Computed values

TPSS run on AgSn2Se3 in Immm, No. 71, (001) plane strained biaxially by -2% finished: density of states within about 0.2 eV of the Fermi level = 0.337 states/eV per atom
SCAN run on Li2Sn3GeTe6 in C2/m finished: density of states within about 0.4 eV of the Fermi level = 0.345 states/eV per atom